We ran r2SCAN+rVV10//rev-vdW-DF2 on MoOCl<sub>4</sub>* + SiI<sub>3</sub>* → MoOCl<sub>3</sub>* + SiClI<sub>3</sub>* on the Si-terminated hexagonal MoSi<sub>2</sub>(10-11) surface (remark: this method puts whole depositions too far uphill; the surface itself rearranges; an adsorbate has partly split) and found that its reaction energy (each species adsorbed separately) is 0.92 eV. We ran optB88-vdW//rev-vdW-DF2 on *CHOH → *COH + *H on the Al/Ru-terminated RuAl(110) facet (remark: not checked against measurements) and found that its reaction energy (each species adsorbed separately) is -0.61 eV. When the etch step (*Ge)SiH3 → *GeH + SiH2(g) (SiH2 leaving) on Ge(111):H (1 H per top Ge) (cell area 1.25 nm²) is calculated with rev-vdW-DF2//r2SCAN+rVV10 (remark: r2SCAN+rVV10 missed its lab check on desorption), the reaction energy (to the separated products) is 2.91 eV. We ran r2SCAN+rVV10 on the reaction SiHMe3 → SiMe3* + H* (dissociative adsorption) on Pt(111) surface, no adsorbates or surface termination groups (1.07 nm² supercell) (remark: not checked against measurements; its electronic state is in doubt) and found that its reaction energy (from the separated reactants to the product) is -2.29 eV and its reaction energy (from the separated reactants to the product, at the best site found) is -2.39 eV. When the reaction Ru(dmbd)(CO)3* + O* → Ru(dmbd)(CO)2* + CO2* on Ru(10-15) (dmbd: 2,3-dimethylbutadiene) is calculated with RPBE//rev-vdW-DF2 (remark: this method puts whole depositions too far uphill; a bond is so stretched that an adsorbate may be little more than its pieces), the reaction energy (each species adsorbed separately) is -0.01 eV. When the reaction CH2C(CH2)NCHCH* → CH2C(CH2)N* + C2H2* on Ni/Si-terminated NiSi(010) (axes b < a < c) is calculated with rev-vdW-DF2 (remark: not checked against measurements), the reaction energy (each species adsorbed separately) is -0.18 eV. When IrF* → Ir* + F* on B-precovered Ir(111) (23.3 B/nm²) (supercell area of 1.03 nm²) is calculated with optB88-vdW//rev-vdW-DF2 (remark: this method puts whole depositions too far uphill; the surface itself rearranges; the search may have missed a lower arrangement of the layer), the reaction energy (each species adsorbed separately) is -1.11 eV. We ran optB88-vdW//rev-vdW-DF2 on the reaction Al(CH3)2* + ZrI4* → Al(CH3)2I* + ZrI3* on Al-terminated D023-ZrAl3(110) (remark: this method puts whole depositions too far uphill) and found that its reaction energy (each species adsorbed separately) is 0.28 eV. When the reaction Hf(NH)Br4* → HfBr4* + NH* on Hf/N-terminated HfN(100) is calculated with RPBE//rev-vdW-DF2 (remark: this method puts whole depositions too far uphill), the reaction energy (each species adsorbed separately) is 1.00 eV. We ran optB88-vdW//rev-vdW-DF2 on the reaction RhO2* → RhO* + O* on Rh(100) (remark: this method puts whole depositions too far uphill) and found that its reaction energy (each species adsorbed separately) is 0.12 eV. We ran r2SCAN+rVV10//rev-vdW-DF2 on CHC(a) → CH(a) + C(a), Ti<sub>5</sub>Si<sub>3</sub>(0001), Si/Ti termination (remark: not checked against measurements; run without spin, with rev-vdW-DF2's change with spin added; the program warned about an electronic state; an adsorbed atom has sunk below the surface) and found that its reaction energy (each species adsorbed separately) is -2.07 eV. We ran rev-vdW-DF2 on the reaction HfCp2Cl2* → Hf(cyclo[CCHCHCHCH])CpCl2* + H* on Si-terminated HfSi(210) (axes b < c < a) (remark: this method puts whole depositions too far uphill; an adsorbate's ring lies on the surface, and has nearly left its metal) and found that its reaction energy (each species adsorbed separately) is -0.05 eV. We ran rev-vdW-DF2 on the cleavage of AlH<sub>3</sub>Cl* into AlH<sub>3</sub>* and Cl* on Al/Cu-terminated η2-CuAl(001) (setting with b shortest and a longest) (remark: this method puts whole depositions too far uphill) and found that its reaction energy (each species adsorbed separately) is 0.15 eV. When the reaction SiH3* → SiH2* + H* (further dissociation; following SiH4 → SiH3* + H*; the grafted Si is bonded to one Al of the surface) on Al(111) surface, no adsorbates or surface termination groups (1.10 nm² supercell) is calculated with rev-vdW-DF2//r2SCAN+rVV10 (remark: not checked against measurements), the reaction energy (to the product, at the best site found) is 0.49 eV. We ran r2SCAN+rVV10//rev-vdW-DF2 on H loss from adsorbed AlH(CH<sub>3</sub>)<sub>2</sub> to give Al(CH<sub>3</sub>)<sub>2</sub>* and H* on the Al/Co termination of CoAl(110) after preadsorption of 6.6 Cl atoms nm⁻² (supercell area of 0.91 nm²) (remark: this method puts whole depositions too far uphill; the slab's lower magnetic state isn't used) and found that its reaction energy (each species adsorbed separately) is -0.34 eV. When the elementary step cyclo[CH(SiI<sub>3</sub>)CHCHCHCH]_ads → cyclo[CH(SiI<sub>2</sub>)CHCHCHCH]_ads + I_ads at the Si-terminated Mo<sub>5</sub>Si<sub>3</sub>(110) surface is calculated with r2SCAN+rVV10//rev-vdW-DF2 (remark: not checked against measurements), the reaction energy (each species adsorbed separately) is -1.82 eV. We ran r2SCAN+rVV10 on the etch step (*O)2(*SiCl)SiCl + Cl(g) → (*O)2SiCl2 + *SiCl• (Cl• breaking the Si-Si dimer bond; O inserted in two of its back bonds) on Cl-terminated Si(100)-(2×1), one Cl per dimer atom (1.18 nm² supercell) (remark: not checked against measurements; its electronic state is in doubt; without the halogen atom's spin-orbit coupling) and found that its reaction energy (from the separated reactants to the product) is -2.10 eV. We ran r2SCAN+rVV10//rev-vdW-DF2 on *CH<sub>3</sub>N(CH<sub>3</sub>)CH<sub>2</sub>CH<sub>2</sub>N → *CH<sub>3</sub>N(CH<sub>2</sub>)CH<sub>2</sub>CH<sub>2</sub>N + *H on the Co/Si-terminated CoSi<sub>2</sub>(110) facet (remark: not checked against measurements) and found that its reaction energy (each species adsorbed separately) is -0.07 eV. We ran r2SCAN+rVV10//rev-vdW-DF2 on the reaction CHCHCHCHCHCH* → CHCHCHCHCCH* + H* on W(110) (remark: not checked against measurements) and found that its reaction energy (each species adsorbed separately) is -1.09 eV. We ran HSE06-D3(BJ)//r2SCAN+rVV10 on the etch step HBr(g) → Br (on 1 Ti) + H (on 1 O), with the surface's Ti-O parted (HBr splitting its H-Br bond, starting over Ti and O) on bare anatase TiO<sub>2</sub>(001) (1.28 nm² supercell) (remark: not checked against measurements; the surface is metastable, as it has a lower form) and found that its reaction energy (from the separated reactants to the product) is -2.50 eV. When the reaction ZrF4* + Si* → ZrF3* + SiF* on Si-terminated ZrSi2(021) (axes c < a < b) is calculated with r2SCAN+rVV10//rev-vdW-DF2 (remark: this method puts whole depositions too far uphill), the reaction energy (each species adsorbed separately) is -0.24 eV. When the reaction Si2H6* → 2 SiH3* on Ni-terminated δ-Ni2Si(100) (axes b < a < c) precovered with 13.4 Si per nm² (supercell area of 1.05 nm²) is calculated with rev-vdW-DF2 (remark: not checked against measurements; the surface itself rearranges), the reaction energy (each species adsorbed separately) is -1.46 eV. When the reaction Al(N(CH3)2)(EtCp)* → Al(N(CH3)2)* + (EtCp)* on Al-terminated NiAl(100) is calculated with rev-vdW-DF2 (remark: this method puts whole depositions too far uphill; an adsorbate's ring lies on the surface, and has nearly left its metal), the reaction energy (each species adsorbed separately) is -0.49 eV. When the reaction Al-O + H2O → Al-OH + H-O of one molecule with one Al-O bond in amorphous LaAlO3 (at one 1.75 Å bond picked as typical, with the attacked Al bonded to 4 O, and the leaving O to 2 Al and 2 La at angles of 85°, 121° and 126° to the bond) is calculated with PBE0-D3(BJ) on r2SCAN+rVV10 geometries (remark: the same calculation in r2SCAN+rVV10 missed its lab check on reaction energies; a learned potential made the glass; other bonds change too; the search is unsure in glasses with a metal), the reaction energy (from the free gas and the empty glass, negative if favourable) is 0.26 eV.